* Al(C2H5)F adsorbed on Al-terminated γ-TiAl(110): rev-vdW-DF2 Al-F bond length within the adsorbate 1.89 Å